r2SCAN+rVV10 run on (101) face of α-cristobalite (SiO2) bearing 4.9 single silanols (≡Si–OH) per square nanometre, reaction O-BH2* + H2O → O-BH(OH)* + H2 (co-reactant's ligand exchange; following O-H* + BH3 → O-BH2* + H2; the grafted B is bonded to one O of the surface), cell area 1.63 nm² finished: ZPVE correction to ΔE‡ referenced to the adsorbed reactants = -0.15 eV, ΔE_ZPE of the TS, referenced to infinitely separated reactants = 0.04 eV, zero-point energy correction to the adsorption energy before reaction = 0.19 eV, ΔZPVE from isolated reactants to isolated products = -0.13 eV